Calculated properties

Task: estimate the rev-vdW-DF2//r²SCAN+rVV10 result for the etch reaction GaF3(s) + 3 iPrOH(g) → Ga(OiPr)3(g) + 3 HF(g) of bulk GaF3 (space group R-3c) (remark: only r2SCAN+rVV10 has a lab check's verdict).
Answer: overall reaction energy, normalised to the number of atoms removed 2.81 eV

Q: What does PBE0-D3(BJ)/SMD//B3LYP-D4 with 12 explicit outer waters give for the ionization equilibrium [Sc(C₂O₄)(H₂O)₅]⁺ ⇌ H⁺ + [Sc(C₂O₄)(OH)(H₂O)₄] in aqueous media (ligand, in any protonation state: oxalate) (remark: the same calculation in ωB97M-V/SMD missed its lab check; the method's mean absolute error on like measurements is 2.2 log units)?
A: The −log₁₀ Ka (T = 25 °C) is 7.1.

Task: estimate the harmonic transition-state theory on optB88-vdW//rev-vdW-DF2 result for the reaction SiH2I2* → SiHI2* + H* on Si-terminated IrSi(011) (axes b < a < c) precovered with 7.6 Si per nm² (1.57 nm² cell) (remark: the same calculation in rev-vdW-DF2 missed its lab check on clean surfaces' barriers).
Answer: base-10 logarithm of the forward reaction rate constant in s⁻¹ at 200 °C 11.0, base-10 logarithm of the forward reaction rate constant in s⁻¹ at 300 °C 11.2, base-10 logarithm of the forward reaction rate constant in s⁻¹ at 400 °C 11.4, base-10 logarithm of the per-site reverse rate constant in s⁻¹ at 300 °C and unit coverages -7.4 and log10 of the reaction probability per incident gas molecule at 300 °C -0.3

Task: estimate the result of a mean-field microkinetic model on r²SCAN+rVV10//rev-vdW-DF2 (worse than guessing on published processes) for thermal atomic layer deposition of iridium on Ir(111) from alternating pulses of Ir(hfac)(CO)₂ and O₃ (doses: 10 Pa for 2 s then 100 Pa for 10 s, with 5 s purges, hfac: hexafluoroacetylacetonate) (remark: this model missed its lab check; the model has no sink for the precursor's carbon, so any that stays limits growth; no sign that the precursor is stable; saturation is unsure, as dense layers rebuild the surface).
Answer: maximum deposition temperature within the ALD window, scanned from 50 to 400 °C 400 °C

Task: estimate the r2SCAN result for the P21/c monoclinic phase of ZrO₂ with Er dopants at 6.25% of cation sites and charge-neutralizing O vacancies at 1.56% of sites (on a (001) polar-phase template at +2% epitaxial strain, in its own energetically favored orientation, one Zr₃₀Er₂O₆₃ quasirandom configuration) (remark: not checked against measurements).
Answer: energy relative to the polar orthorhombic Pca2_1 film -74.5 meV per formula unit

Q: What does rev-vdW-DF2 give for subsurface interstitial F under the Al-terminated γ-TiAl(110) surface (indices of the four-atom cell, the most weakly bound atom of an adsorbed layer of 4.4 F atoms/nm² (3 per cell), with the others left on the surface, most stable site 2.15 to 5 Å deep)?
A: The largest shift in a host atom's position caused by all fluorine atoms in the cell is 0.63 angstrom and the total strain energy of the substrate in the simulation cell, arising from all its F atoms is 1.59 eV.

Q: What does r²SCAN on r²SCAN+rVV10 geometries give for a surface F atom (bonded to Hf; 0.5 Å below the adsorbate-free surface's top heavy atom) beside reacted AlHMe2 (split into CH3Al (on F) and CH4 (with no bond to the surface)) on fluorinated (1̄11) face of monoclinic-phase HfO₂ carrying 18.3 fluorine atoms per square nanometer (surface coverage 0.76 nm⁻²) (remark: the surface is metastable, as it has a lower form; other products may be lower)?
A: The Bader atomic charge q(F) in the electronic ground state is -0.68 e and the F Bader charge (core-hole state, incl. hole charge) is 0.04 e.

Q: What does optB88-vdW//rev-vdW-DF2 give for the reaction AlH3(N(CH3)3)* → AlH3* + N(CH3)3* on Al/Ni-terminated NiAl(110) precovered with 1.2 iPr-dad per nm² (1.64 nm² cell, iPr-dad: 1,4-diisopropyl-1,4-diazabutadiene) (remark: the same calculation in rev-vdW-DF2 missed its lab check on clean surfaces' barriers; the barrier may be too high, as the path starts above the reactants' lowest state)?
A: The Ea from the adsorbed reactant is 1.01 eV and the transition-state energy referenced to the vapor-phase reactant is -0.71 eV.

Q: What does r²SCAN-D4/SMD//B3LYP-D4 give for the aqueous oxidation of the Ge-Ge bond of GeH3-GeH3 (a cluster model of germanium) by peracetic acid with HF (3 further explicit waters, etchant at 1 mol/L, its parts already together, one-step oxidation) (remark: this method missed its lab check; B3LYP-D4 and ωB97M-V disagree, so the saddle may be misplaced; ωB97M-V's barriers for Ge and SiGe are far above those from measured etch rates)?
A: The effective activation Gibbs energy at 25 °C (maximum rise above the lowest preceding minimum, reactants included) is 95.7 kJ/mol and the log₁₀(k_TST/s⁻¹) per bond (25 °C, [preassociated etchant] = 1 M) is -4.0.

Q: What does RPBE give for HBr adsorbed on Pt(111), with a quarter layer of O in fcc hollows (2×2) (coverage 0.94 per nm², reacted: split into Br (on Pt) and H (on O), 1 Br-H bond opened) (remark: not checked against measurements; other products may be lower)?
A: The reactive adsorption energy relative to the gas-phase molecule (negative = exothermic) is -0.59 eV.

Q: What does r²SCAN + T-matrix and Boltzmann transport give for Bi replacing Mg (BiMg) in rock salt MgO (defects of charge +3, ignoring scattering from mobile carriers) (remark: this method missed its lab check on dopants that give free carriers; the defect's scattering is probably a little low)?
A: The defect concentration for a 10% reduction in lattice thermal conductivity at room temperature is 1.2e+19 cm⁻³ and the defect concentration for a 50% reduction in lattice thermal conductivity at room temperature is 1.6e+20 cm⁻³.

Q: What does r²SCAN on r²SCAN+rVV10 geometries give for intact adsorbed CO on p(2×2) asymmetric-dimer reconstruction of clean Ge(100) (surface coverage 0.78 nm⁻²)?
A: The vacuum level with the adsorbate relative to that of the adsorbate-free surface is -0.07 eV.